MEAM (force field) run on PdNi2 in P-3m1 finished: modulus of rigidity (Hill average) = 72.11 GPa, Hill Young's modulus EH = 191.7 GPa, stiffness matrix element C11 = 308.6 GPa, stiffness matrix element C12 = 142.2 GPa, stiffness matrix element C13 = 118.2 GPa, stiffness matrix element C33 = 311.1 GPa